At the r2SCAN+rVV10 on rev-vdW-DF2 geometries level, an ordered monolayer of the aminosilane C15H36N2Si (O-H* + R-SiMe2(NMe2) → O-SiMe2R* + HNMe2, R = 11-aminoundecyl) on α-SiO2(0001) (quartz) bearing 9.7 geminal Si-OH groups per nm² (1.95 molecules per nm², 2 per cell) (remark: not checked against measurements) shows an energy change per molecule on reaction of the gas with the uncoated surface (negative if energy is released) of -1.31 eV.

According to r2SCAN+rVV10, the reaction Si-N + HCl → Si-Cl + H-N of one molecule with one Si-N bond in glassy Si2N2O (at one 1.7 Å bond picked as typical, with the attacked Si bonded to 4 N, and the leaving N to 3 Si at angles of 111° and 116° to the bond) (remark: this method missed its lab check on reaction energies; a learned potential made the glass; the molecule splits at another bond first; the attacked bond doesn't fully break) has a change in Gibbs free energy on reaction at 1 bar per gaseous species and 25 °C of 1.44 eV, a change in Gibbs free energy on reaction at 1 bar per gaseous species and 400 °C of 2.05 eV and a change in Gibbs free energy on reaction at 1 bar per gaseous species and 900 °C of 2.84 eV.

According to r2SCAN ΔSCF on r2SCAN+rVV10 geometries, a C atom (in C4H10AlO; bonded to 3 H and C; 2.6 Å above the adsorbate-free surface's top heavy atom) of reacted AlMe2(OiPr) (split into C4H10AlO (on Ga and O) and CH3 (on Ga)) on clean β-Ga2O3(010) surface (coverage 0.73 per nm²) (remark: its lab check passed, but had no case like this; the surface is metastable, as it has a lower form; other products may be lower) has a C 1s core-level binding energy (CLBE, from the surface's pre-adsorption vacuum level, aligned to one measured peak) of 290.31 eV.

According to r2SCAN with half a core hole, an O atom (neighbours Zn at 2.00 Å (which has 4 O), Zn at 2.02 Å (4 O), Zn at 2.07 Å (4 O), In at 2.12 Å (4 O); 2.32 Å from the defect) at an O vacancy (charge +2; the missing O was bonded to 2 In and 1 Zn; nearest metals Zn at 2.1 Å, In at 2.4 Å, In at 2.8 Å, Zn at 3.1 Å and Zn at 3.1 Å) in amorphous In-Ga-Zn-O (In:Ga:Zn = 2:1:3) (remark: such values missed their lab check; a learned potential made the glass; includes a lasting rearrangement of the glass) has an O K-edge absorption onset shift relative to the same atom without the defect of 0.13 eV and an O K-edge XANES centroid shift (same atom, with defect minus without) of -0.28 eV.

At the rev-vdW-DF2//r2SCAN+rVV10 level, the etch step (*Ge)GeF3 + H2O(g) → *GeH + GeF3(OH)(g) (H2O breaking the last Ge-Ge back bond; once the site has reacted with 2 F2) on Ge(111), with one F on each top Ge atom (1.25 nm² cell) (remark: not checked against measurements; an adsorbed atom starts beneath the surface) shows an initial-state adsorption energy Ead (negative for binding) of -0.68 eV.

According to r2SCAN+rVV10, mode I cleavage on (0001) in MoTe2 in P63/mmc, #194 (2H polytype, cut between atomic planes 3.52 Å apart, with Te outermost on both sides) has an unrelaxed E_sep (opening δ = 0.15 Å) of 0.006 J m⁻², an unrelaxed E_sep (opening δ = 0.3 Å) of 0.020 J m⁻², an unrelaxed E_sep (opening δ = 0.45 Å) of 0.040 J m⁻², an unrelaxed E_sep (opening δ = 0.6 Å) of 0.062 J m⁻², an unrelaxed E_sep (opening δ = 0.74 Å) of 0.084 J m⁻² and an unrelaxed E_sep (opening δ = 0.8 Å) of 0.094 J m⁻².

According to PBEsol ΔSCF on HSE06 geometries, an O atom (bonded to 1 P at 1.70 Å and 2 Al at 1.93 to 1.94 Å; bonded to the added P; 0.9 Å into the amorphous Al2O3 from the interface) at P on In's site (charge 0; 0.4 Å into the InP from the interface) in a stack of Al2O3/In-terminated InP(001) (remark: atoms' shifts narrowly missed their lab check; one small model of the interface; this charge may be bound only by the small cell) has a ΔBE (O 1s, same atom, with defect minus without) of 1.27 eV, an O 1s core-level shift in the initial-state approximation, with respect to the same atom in the absence of the defect of 1.37 eV and a core-hole screening contribution to the O 1s shift with respect to the same atom in the absence of the defect of -0.10 eV.

According to DFT (r2SCAN), a Ga atom (bonded to 5 O; 2.27 Å from the defect) at interstitial H (charge +1; as a hydroxyl; nearest metals Zn at 2.2 Å, Ga at 2.3 Å, Zn at 2.4 Å, Zn at 2.6 Å and Ga at 2.6 Å) in amorphous ternary oxide containing gallium and zinc in a mole ratio of 1 to 1 (remark: not checked against measurements; a learned potential made the glass; without the cell's charged background, about 0.2 eV higher per unit of positive charge; with the core hole its sign may differ) has an initial-state contribution to the Ga 1s binding energy shift from the average over Ga atoms in the defect-free film of 0.10 eV and an initial-state Ga 1s core-level binding energy shift relative to the same atom in the defect-free structure of 0.25 eV.

At the r2SCAN+rVV10 level, the band of the bend of OH bonded to two Hf (the 3rd highest in wavenumber of 7 such; one mode per cell) at the reacting site after the step O-HfCl3* + H2O → O-HfCl2(OH)* + HCl (earlier: HfCl4 binds at O-H and loses Cl as HCl) on a-HfO2 (6.7 OH/nm²) (1.2 nm² cell) (remark: such values missed their lab check in r2SCAN+rVV10; one small patch, and a learned potential made the glass; the product may have lower forms) shows a harmonic vibrational frequency of 876 1/cm and a harmonic wavenumber after deuteration (H → D) of 658 1/cm.

At the DFT (r2SCAN) level, As on Ga's site with added H near the interface of Al2O3 on As-terminated In0.5Ga0.5As(001) (5.5 Å into the In0.5Ga0.5As from interface 1, the upper As-terminated (001) face of In0.5Ga0.5As against Al2O3) (remark: one site in one model; the passivant doesn't stay bonded at the defect; not checked against measurements) shows an E_bind(H) referenced to H interstitial 9.1 Å deep in In0.5Ga0.5As, EF at valence-band maximum of In0.5Ga0.5As, positive for binding of 0.57 eV, a H trapping energy relative to the H interstitial 9.1 Å into In0.5Ga0.5As (positive = bound), EF at the gap center of In0.5Ga0.5As of 0.60 eV and a hydrogen binding energy (> 0 if bound) relative to the interstitial 9.1 Å within In0.5Ga0.5As, EF at the CBM of In0.5Ga0.5As of 0.60 eV.

At the RPBE level, the NiAl(110)-supported Pd_5 cluster (bare support) (lowest form found, unreacted with the surface) (remark: the same calculation in r2SCAN+rVV10 missed its lab check; a larger cell may hold a lower, longer shape) shows an energy required to detach a single atom from the cluster onto the bare surface as an isolated adatom of 0.15 eV.

According to RPBE on r2SCAN geometries, vacancy-mediated Fe diffusion in Ni2Al3 in P-3m1, #164 (on Al's site, paired with a vacancy of Al) (remark: not checked against measurements; activation energies built on it missed their lab check) has an Em in the (001) plane of 0.83 eV, an upper-bound activation energy for migration in three dimensions of 0.92 eV and a maximum saddle-point energy of the dopant-moving jumps, with the lowest dopant–vacancy pair as zero of 0.92 eV.

At the B3LYP-D4/C-PCM with no outer waters level, [Ca(C10H12N2O8)(H2O)2]2- (solvent: water) (dodecahedral, singlet, ligand bound by 2 amine N and 4 carboxyl O; ligand, in any protonation state: ethylenediaminetetraacetate) shows a largest harmonic vibrational wave number ν̃ of 3846 1/cm.

At the RPBE on rescaled r2SCAN geometries level, a free-standing (10-10) slab, 3 nm thick, of Pd2Al3 in P-3m1, #164 (25 atomic layers, both faces Al-terminated, 300 K, current along [1-210]) (remark: not checked against measurements) shows a width-normalised Sharvin conductance GSh/W of 18.3 G₀/nm, a Sharvin conductance per unit cross section GSh/A of 0.467 ×10¹⁵ S/m², a ballistic conductance per unit area normalised by its bulk value of 0.856 and a fraction of bulk conductivity at the same constant scattering time of 0.720.

According to PBEsol on r2SCAN geometries, In at the W position in W2C in P-31m, #162 (remark: not checked against measurements) has a defect formation energy of dissolved In, chemical potentials fixed by bulk In and bulk W of 2.83 eV.

At the harmonic transition-state theory on optB88-vdW//rev-vdW-DF2 level, the reaction cyclo[C(CHCH2)CHCHCHCH]* → cyclo[C(CHCH)CHCHCHCH]* + H* on Rh(100) (remark: the same calculation in rev-vdW-DF2 missed its lab check on barriers) shows a log10 of the forward rate constant in s⁻¹ at 200 °C of 7.8, a log10 of the forward rate constant in s⁻¹ at 300 °C of 8.7, a log10 of the forward rate constant in s⁻¹ at 400 °C of 9.3 and a common logarithm of the rate constant of the back reaction in s⁻¹ per site, at 300 °C and unit coverages of 8.4.

According to r2SCAN with semicore states, an O atom (bonded to 1 In and 2 Ga at 1.88 to 2.11 Å) in amorphous ternary oxide containing indium and gallium in a mole ratio of 2 to 1 (defect-free, quenched sample 6) (remark: such values missed their lab check; a learned potential made the glass) has a ¹⁷O quadrupolar coupling constant C_Q of 5.30 MHz.

According to BEEF-vdW + harmonic transition-state theory on rescaled rev-vdW-DF2 geometries and vibrations, O out-diffusion at the Cu(111) surface (the most weakly bound atom of an adsorbed layer of 5.9 O atoms/nm² (3 per cell), with the others left on the surface, from its most stable site up to 2.15 Å deep to that on the surface) (remark: not checked against measurements; a host atom moved far off its site; rough, as the saddle is mainly a motion of other atoms; the saddle leads to a state with another adatom moved) has a log₁₀ rate constant (s⁻¹) at 200 °C of 9.7, a log₁₀ rate constant (s⁻¹) at 300 °C of 10.3 and a log₁₀ rate constant (s⁻¹) at 400 °C of 10.7.

According to PBEsol on HSE06 geometries, Si at the Zr position paired with C at the O position in baddeleyite (ZrO2) (charge -1, spin 1/2, on the O site with 4 Zr at a mean 2.21 Å, about C1 symmetry, nucleus: C with 1 Si at 1.86 Å and 3 Zr at 2.35 to 2.57 Å, part of the defect and with the most spin) (remark: this charge is never the stable one) has an isotropic ¹³C hyperfine coupling constant of 46.8 MHz, a b(¹³C) (where A∥ = a + 2b) of 54.1 MHz and a site spin magnetisation (Voronoi-cell integration) of 0.663 electrons.

At the r2SCAN with a full core hole level, an O atom (neighbours In at 2.07 Å (which has 5 O), In at 2.08 Å (5 O), In at 2.22 Å (6 O)) in non-crystalline In2O3 (defect-free, quenched sample 7, 1 eV broadening, energy scale calibrated to ZnO's measured peak) (remark: such values missed their lab check; a learned potential made the glass) shows an E_onset (O K-edge, σ = 0.25 Mb) of 531.00 eV, an intensity-weighted mean energy of the O K-edge absorption (528–548 eV) of 538.04 eV, an energy position of peak 1 of 2 in the O K-edge X-ray absorption near-edge structure of 532.9 eV and an O K-edge NEXAFS peak energy (2nd peak out of 2) of 537.2 eV.

At the hybrid DFT (HSE06) level, interstitial O near the amorphous Al2O3/β-Ga2O3(-201) interface (4.2 Å into the β-Ga2O3 from interface 1, bonded to 2 O at charge +2, bonded to 3 Ga at charge -2) (remark: one site in one model; its depth differs with its charge; this method missed its lab check) shows a defect level (+1/0) above EV of a-Al2O3 of 0.74 eV and a trap level (+1/0) below EC of a-Al2O3 of 4.69 eV.

At the CCSD(T)//ωB97X-D3(BJ) level, gaseous CoMe(CO)3 (name: tricarbonyl(methyl)cobalt) (remark: not checked against measurements; a ground state's spin is unsure; spin-contaminated) shows an EA_adiab of 1.41 eV.

At the DFT (r2SCAN) level, an O atom (bonded to 2 In and 2 Zn; 3.56 Å from the defect) at an O vacancy (charge 0; the missing O was bonded to 1 In and 3 Zn; nearest metals Zn at 1.5 Å, Zn at 1.7 Å, Zn at 1.8 Å, In at 2.8 Å and In at 2.9 Å) in amorphous ternary oxide containing indium and zinc in a mole ratio of 1 to 2 (remark: such values missed their lab check; a learned potential made the glass) shows a ¹⁷O quadrupolar coupling constant C_Q of 3.01 MHz and a ηQ of 0.56.

At the r2SCAN+rVV10 level, nickel substituted on a Ti site at the CSL interface between C54-type TiSi2(001) and bilayer graphene (one solute atom per 0.59 nm², matched at 1:4 surface cells, rotated by 0.1°, graphene strained by -2.8% and -3.4%, with a the shortest axis and c the longest) (remark: not checked against measurements; an idealized interface, with no sites tried inside the graphene; the fracture surfaces are metastable) shows a free-surface segregation energy from a substitutional site in bulk TiSi2 (negative if bound), solute on the TiSi2 fracture surface of -2.18 eV.

At the r2SCAN+rVV10 level, a Hf atom (in C12H30HfN3; bonded to 3 N, and to 2 O of the surface) of reacted Hf(NEt2)4 (split into C12H30HfN3 (on O) and C4H10N (on Mo)) on half-monolayer (2×1) phase of O in triply coordinated sites on Mo(110) (coverage 0.55 per nm²) (remark: other products may be lower) shows a min. Hf-N bond distance of 2.04 Å, a d_max(Hf–N) of 2.07 Å, a shortest adsorbate–surface Hf–O distance of 2.27 Å, a d_max(Hf–O) to the surface of 2.40 Å and a vertical offset Δz from the highest non-H atom of the pre-adsorption surface of 2.0 Å.

At the DFT (r2SCAN) level, an O vacancy near the interface of SiO2 on the polar faces of Al0.25Ga0.75N (1.4 Å into the amorphous SiO2 from interface 1, the metal face, (0001), of Al0.25Ga0.75N against SiO2, at a site bonded to 1 Ga + 2 Si, Fermi level at the VBM of Al0.25Ga0.75N, against O2 molecules) (remark: one site in one model; includes a wider rearrangement of the stack; not converged with the cell's size; not checked against measurements) shows an E^f (q = +2) of 0.75 eV and an E^f (q = 0) of 5.11 eV.

At the DD-PBE0 on HSE06 geometries level, P on Si's site next to Ti on Hf's site in HfSiO4 in I41/amd (charge -2, spin 1/2, about C1 symmetry, nucleus: Ti with 7 O at 2.05 to 2.55 Å, part of the defect and with the most spin) shows a site spin magnetisation (Voronoi-cell integration) of 0.923 electrons.

According to r2SCAN+rVV10//rev-vdW-DF2, the Si3H8* → SiH3SiH2SiH2* + H* step on Si-terminated Mo3Si(110) at a N(CH3)2 precoverage of 3.7 nm⁻² (1.35 nm² cell) (remark: the same calculation in rev-vdW-DF2 missed its lab check on clean surfaces' barriers; the layer rearranges into a higher form than its reference, and a lower one may exist; an adsorbate has partly split; the search may have missed a lower arrangement of the layer) has a transition-state energy relative to the adsorbed reactant of 0.24 eV.

At the LAK ΔSCF on r2SCAN geometries level, a Ga atom (with a share of the trapped electrons; neighbours O at 1.90, 1.96 and 1.97 Å; nearest metal Zn at 2.38 Å; 2.71 Å from the defect) at an O vacancy holding one H (charge -1; as H on metal; the missing O was bonded to 1 Ga and 2 Zn; nearest metals Zn at 1.3 Å, Zn at 2.0 Å, Ga at 2.7 Å, Ga at 3.2 Å and Ga at 3.4 Å) in amorphous ternary oxide containing gallium and zinc in a mole ratio of 1 to 2 (remark: not checked against measurements; a learned potential made the glass; metals trap two of the electrons, and in HSE06 such forms are almost never as stable as charge +1; without the cell's charged background, about 0.2 eV higher per unit of positive charge) shows a Ga 2p core-level shift (CLS) from the mean Ga binding energy in the pristine film of -0.55 eV.

At the ωB97M-V//ωB97X-D3(BJ) level, the reactant adduct in the vapor-phase protolysis step WOF4 + CH3SH → WO(CH3S)F3 + HF (singlet) (remark: not checked against measurements) shows a H − H(separated reactants) at 298 K of -63.8 kJ/mol.

According to rev-vdW-DF2, the band of the antisymmetric Si-H stretch of SiH3 bonded to Si (2 modes per cell) at the reacting site after the step SiH3CH3(g) → SiH3* + CH3* (at the two atoms of one dimer (bare Si and bare Si)) on Si(001)-2×1 with all other surface sites capped by H (2.4 nm² cell) (remark: the product may have lower forms) has a mean bond distance of the stretching bonds of 1.498 Å.

At the HSE06 (partly with r2SCAN force constants) + T-matrix and Boltzmann transport level, Br at the As position in InAs (charge +2, no free-carrier scattering, 1e20 defects/cm³) (remark: the same calculation in r2SCAN missed its lab check on dopants that give free carriers) shows a κL (300 K, defect mass perturbation only) of 27.2 W/m-K.